First-principles data

crystal, space group, functional, electron effective mass in the ab plane [m0], electron effective mass along c [m0]
hexagonal Ba₄Zn₃F₁₄, P-62m, r²SCAN, 0.58, 0.64